CsAcTh2Te4 (R-3m), (01-18) surface | r²SCAN | specific surface energy: 0.41 J/m²